vacancy-ordered double perovskite rubidium hexachloropalladate(IV) (Fm-3m, no. 225) / r2SCAN / average electron effective mass 0.87 m0
Y3Sc2GaN6 (P3m1) / PBE / average electron effective mass 0.29 m0
C2HfSi (P3m1, no. 156) / PBEsol / average electron effective mass 0.58 m0
Cd2TiSnO6 (R3), +1% biaxial strain in the (0001) plane / LAK / average electron effective mass 0.37 m0
Ge6Si5Sn (P-4m2, no. 115), [110], [001] shear strain component = +1.12% / PBEsol (remark: doubtful: the gap is so narrow that the bands may be inverted) / average electron effective mass 0.27 m0
AsCs2I6K (Fm-3m, no. 225) / PBE / average electron effective mass 0.39 m0
BiO6Sn2Ta (R-3, no. 148) / LAK / average electron effective mass 1.06 m0
GeSi4C5 (R3m), +1.5% biaxial strain in the (0001) plane / PBE / average electron effective mass 0.33 m0
γ-bismuth tin oxide, (001) plane strained biaxially by +4.5% / PBEsol / average electron effective mass 0.39 m0
ordered Hf0.5Zr0.5S2 (P2/m, no. 10) / r2SCAN+rVV10 (remark: doubtful) / average electron effective mass 0.58 m0
ordered Sn1.5Ge0.5SiN4 (Pm, no. 6), (001) plane strained biaxially by +3% / PBEsol / average electron effective mass 0.23 m0
MgTe3Zn2 (Imm2, no. 44) / PBE+D3 / average electron effective mass 0.11 m0
O5SbTa (P2/m, no. 10), (001) plane strained biaxially by -1.2% / PBEsol / average electron effective mass 0.30 m0
ZnMgBr2I2 (Pmm2) / LDA / average electron effective mass 0.26 m0
PI3 (phosphorus(III) iodide) (R-3, no. 148), under an applied pressure of 8 GPa / r2SCAN+D3(BJ) / average electron effective mass 0.30 m0
ordered PbS0.25Se0.25Te0.5 (Pmm2, no. 25), (001) plane strained biaxially by +0.8% / r2SCAN (remark: doubtful: the result may have an error that comes from the set-up or the analysis) / average electron effective mass 0.19 m0